Calculated properties

Formula & Case & Method & Si(NH$_{2}$) displacement along the outward normal at t = 107.12 fs [Å] & Si(NH$_{2}$) displacement along the outward normal at t = 137.97 fs [Å] \\
\hline
Si(100)-(2×1), with one NH2 and one H on each dimer, and every NH2 on the same side of the row & recoil ejection of Si(NH2) from the surface, kick along the outward normal to the group Si(NH2) as a whole, which has 3 Si-Si bonds to the surface and whose Si lies 2.25 Å below the highest atom, 1.18 nm² cell at 0 K, one trajectory after a recoil of 8.5 eV & r2SCAN molecular dynamics & 3.52 & 4.00 \\